First-principles data

Formula  Space group  System  Theory  Remark  Result
Nb2CN  Imm2  -  RPA@r²SCAN  -  ΔEf -0.75 eV/atom
Pt10GeSi4  C2/m  -  DFT-PBEsol  -  DOS near EF (about ±0.4 eV) 0.263 states/eV per atom; modulus of rigidity (Hill average) 73.52 GPa; Hill Young's modulus EH 198.9 GPa; VRH Poisson's ratio 0.353
Cd6S5Se  P2/m  Br substituting for S (site 3 of 3), 1 in 10  DFT-PBEsol  -  DOS near EF (about ±0.4 eV) 0.076 states/eV per atom
Ba2HgS3  Pnma  antimony dopant on a sulfur site (Sb_S) (site 1 of 3), substituted fraction x = 1/24  GAM  -  calculated occupied-unoccupied gap 0.402 eV
MgZnO2  Pmma  (100) surface plane, 19.1 Å thin film  DFT-PBEsol  -  E_vac − E_CBM 2.82 eV
LaNiP  P63/mmc  selenium dopant on a phosphorus site (Se_P), substituted fraction x = 1/12  rVV10  doubtful: it includes the strain energy of another functional's geometry  substitution energy E_sub 0.01 eV
Ba3NF3  P21/m  (010) surface plane, 10.0 Å thin film  DFT-r2SCAN  -  E_surf 0.57 J/m^2
KNa2PO3S  Cm  Sb substituting for S, 1 in 4  TASK  -  net spin magnetic moment per cell 1 μB; largest atomic spin magnetic moment 0.359 μB
La5P4As  -  thin film exposing the (001) face, approximately 11 Å thick, {110} in cubic notation, with cerium replacing the outermost lanthanum  DFT-PBEsol  -  electron work function 3.36 eV
KCuO2  Cmcm  (100) surface plane, 11.2 Å thin film  DFT-r2SCAN  -  E_surf 0.30 J/m^2
Cd4ZnS3Se2  Cm  -  PET-OMAD-S (machine-learned potential)  -  modulus of rigidity (Hill average) 18.62 GPa; Hill Young's modulus EH 50.49 GPa; VRH Poisson's ratio 0.355; isotropic aggregate VP 4.012 km/s; shear sound speed (polycrystalline) 1.900 km/s; Debye characteristic temperature from elastic data 218.4 K
Ag6Al  R-3  (0001) surface plane, 4.7 Å thin film  DFT-HSE06  doubtful  DOS near EF (about ±0.2 eV) 0.246 states/eV per atom
Sr2LaTe3  P-3m1  -  DFT-HSE06  doubtful: it includes the strain energy of another functional's geometry  ΔEf -1.88 eV/atom
Mg2Ac4Ni2O11N  P4/mmm  middle dopant pair  DFT-PBEsol  -  net spin magnetic moment per cell 2 μB; largest atomic spin magnetic moment 0.521 μB
Sc2GeSe4  R3m  -  HSE06+D3(BJ)  -  calculated largest Eg near the Fermi energy 0.390 eV; calculated occupied-unoccupied gap 0.390 eV
Ca2ZnGa4Al3  P-4m2  silver dopant on a zinc site (Ag_Zn), substituted fraction x = 1/4  DFT-r2SCAN  -  unit-cell parameter a 4.248 Å; cell parameter along the c axis 10.98 Å; average bond length at the dopant site (4 nearest neighbors) 2.646 Å; lattice volume change on a per-atom basis 0.269 %